Compound; Space group; Case; Theory; Remark; Result
MgIrRhAl; F-43m; -; PET-OMat-S (machine-learned potential); -; lowest optical phonon at the zone centre (negative if imaginary) 164.5 cm⁻¹
AlCdCuS3; Cm; V_Cd^{0} defect, relative to the pure elements, supercell of 36 atoms; optPBE-vdW; doubtful: it includes the strain energy of another functional's geometry; formation energy 1.5 eV